Calculated properties

With r²SCAN+U, we obtain for KFe4Pa3O12 (Amm2, no. 38) (element: K) a theoretical electronic band gap with the voids filled by K atoms of 0.00 eV.
Calculations on La2MgSi2 (P4/mbm) with r2SCAN yield a magnetic moment of 0.0 μB/atom.
Calculations on LuAgSe2 (P212121, no. 19) with r2SCAN yield a magnetic moment of 0.0 μB/atom.
Calculations on HTT La2NiO4 with PBE+U yield a highest magnetic moment on any atom of 1.62 μB, a magnetisation μ_0M of 0.00 T and a lowest energy among non-FM spin configurations, referenced to FM of -109 meV per magnetic atom. In experiments on La2NiO4 (phase not stated), the ordered moment is 1.68 μB (for Ni, neutron diffraction).
Calculations on Rb2NaTaS4 (C2, no. 5) with HSE06 yield a theoretical energy band gap of 3.6 eV.
Calculations on V2FeB6 (R-3m, no. 166) with r2SCAN yield a V/N of 8 Å3/atom.
Calculations on Rb2MnF5 (P4/mmm, no. 123) with r²SCAN+U+rVV10 yield a magnetic moment of 0.0 μB/atom.
With r2SCAN, we obtain for EuCdO2 (R-3m) a ΔH_f of -2.1 eV/atom.
With r2SCAN, we obtain for AgRuF6 (P42/mcm, no. 132) a highest magnetic moment on any atom of 1.61 μB, a magnetisation μ_0M of 0.00 T and a lowest energy among non-FM spin configurations, referenced to FM of -1 meV per magnetic atom.
With HSE06, we obtain for NbSe2Cl2 (C2/m, no. 12) a theoretical energy band gap of 1.5 eV.
Calculations on chromium vanadate (CrVO4) (Cc, no. 9) with r²SCAN+U+rVV10 yield a ΔH_f of -2.3 eV/atom.
With r²SCAN+rVV10, we obtain for manganese(II) bromide (MnBr2) (P-3m1, no. 164) a highest magnetic moment on any atom of 4.49 μB, a magnetisation μ_0M of 0.00 T and a lowest energy among non-FM spin configurations, referenced to FM of -4 meV per magnetic atom. When it is measured, the ordered moment is 5 μB (CdI2 type, for Mn).
Calculations on Rb2Li2SnO4 (C2/m, no. 12) with G0W0 with the Bethe-Salpeter equation (from r²SCAN) (remark: estimated for the indirect exciton, with the direct one at 4.76 eV) yield a theoretical G0W0+BSE optical gap of 4.47 eV.
With r²SCAN+D4, we obtain for sulfur dibromide (SBr2) (I-4, no. 82) a ΔH_f of 0.1 eV/atom.
Calculations on LiBeB3N4 (Cm, no. 8) with r²SCANh yield a V/N of 10 Å3/atom.
With r²SCAN, harmonic, we obtain for lithium metaborate (LiBO2) (Cmc21, no. 36) a lowest optical phonon frequency ω_opt(Γ) in r2SCAN (< 0 if imaginary) of 70 cm⁻¹, a frequency of the top phonon branch at Γ at the r2SCAN level, ignoring LO-TO splitting of 1495 cm⁻¹, a minimum r2SCAN phonon frequency at cell-doubling zone-boundary points (negative if imaginary) of -21 cm⁻¹ and a r²SCAN maximum phonon frequency ω_max of 1602 cm⁻¹.